Calculated properties

Crystal	Space group	Case	Theory	Result
monoclinic VTaNb3N5	Cm, no. 8	+1% biaxial strain in the (001) plane	PBEsol	calculated bandgap energy 0.00 eV
orthorhombic CoIr2Nb	Ama2, no. 40	-	rMS-RPBEl	enthalpy of formation -0.48 eV per atom
rhombohedral LaH2I	R-3m, no. 166	-	PET-OMAD-S+D3(BJ) (machine-learned potential)	elastic stiffness constant C44 14.78 GPa; ν_VRH 0.281
orthorhombic Mo5Ti3	Imm2, no. 44	-	PET-OMAD-S (machine-learned potential)	B0 183 GPa